DFT results

## a-InGaZnO4, O atom (bonded to 2 In and 1 Ga; 3.41 Å from the defect) at an O vacancy holding one H (charge -1; as H on metal; the missing O was bonded to 1 In, 1 Ga and 1 Zn; nearest metals Ga at 1.4 Å, In at 1.7 Å, Zn at 2.2 Å, Zn at 3.3 Å and In at 3.5 Å)
r2SCAN results
remark: such values missed their lab check; a learned potential made the glass; metals trap two of the electrons, and in HSE06 such forms are almost never as stable as charge +1
¹⁷O QCC (C_Q): 3.87 MHz
electric-field-gradient (EFG) asymmetry η: 0.60